First-principles data

K₂AgSb (No. 63) was studied in GGA-PBE, where its crystallographic density D_x equals 3.618 g/cc, its average nearest-neighbor distance equals 3.165 Å, its unit cell dimension a equals 10.61 Å, its lattice constant b equals 8.353 Å, its cell length c equals 6.375 Å and its mean Sb–neighbor distance (2 nearest neighbors) equals 2.723 Å.